crystal & symmetry & system & theory & remark & result \\
\hline
hexagonal manganese aluminum tin carbide Mn$_{4}$AlSnC$_{2}$ & P-6m2 & (11-20) surface plane, 7.3-Å-thick slab & HSE06 & not the ground state & electronic density of states near the Fermi level (within about 0.2 eV) 0.275 states/eV per atom; spin polarization around the Fermi energy -0.95 %; maximum site-projected spin moment 3.253 Bohr magnetons \\
Ag2ZnF5 & Cmcm & (001) surface, 10.6 Å film & r²SCAN+D3(BJ) & - & electronic density of states near the Fermi level (within about 0.2 eV) 0.631 states/eV per atom \\
trigonal intermetallic CoAl$_{5}$ & P-3m1 & - & r2SCAN & - & electronic density of states near the Fermi level (within about 0.2 eV) 0.398 states/eV per atom; spin polarization around the Fermi energy -23.91 %; maximum site-projected spin moment 1.005 Bohr magnetons \\
trigonal intermetallic In$_{2}$Au$_{2}$Sn & P-3m1 & (10-10) surface plane, 11.9-Å-thick slab & HSE06 & - & electronic density of states near the Fermi level (within about 0.2 eV) 0.396 states/eV per atom \\
monoclinic strontium scandium zirconium oxide Sr$_{2}$ScZrO$_{6}$ & P2$_{1}$/c & (010) surface plane, 8.7-Å-thick slab & PBEsol & - & electronic density of states near the Fermi level (within about 0.2 eV) 1.027 states/eV per atom \\
Y6MoSb2 & P-62m & - & BEEF-vdW & - & electronic density of states near the Fermi level (within about 0.2 eV) 0.741 states/eV per atom \\
hexagonal intermetallic Y$_{3}$NiGa$_{3}$Sn$_{2}$ & P-62m & (10-10) surface plane, 6.2-Å-thick slab & HSE06 & - & electronic density of states near the Fermi level (within about 0.2 eV) 0.412 states/eV per atom \\
trigonal hafnium gallium carbide Hf$_{10}$Ga$_{6}$C & P-31m & (10-11) surface plane, 8.7-Å-thick slab & HISS & - & electronic density of states near the Fermi level (within about 0.2 eV) 0.587 states/eV per atom \\
monoclinic Ir$_{3}$Se$_{2}$Te$_{4}$ & C2/m & (110) surface plane, 7.7-Å-thick slab & PBEsol & - & electronic density of states near the Fermi level (within about 0.2 eV) 0.560 states/eV per atom \\
intermetallic CaCo$_{4}$Sn$_{6}$ & - & (001) film, with a thickness of about 9 Å, orientation given in the ordered crystal's own axes & r2SCAN & - & electronic density of states near the Fermi level (within about 0.2 eV) 0.414 states/eV per atom \\
MoCr8 & I4/mmm & (101) surface, 8.1 Å film & v2-sregTM & - & electronic density of states near the Fermi level (within about 0.2 eV) 1.025 states/eV per atom \\
W3Mo3Al2 & R32 & (10-10) surface, 6.0 Å film & HISS & - & electronic density of states near the Fermi level (within about 0.2 eV) 0.565 states/eV per atom \\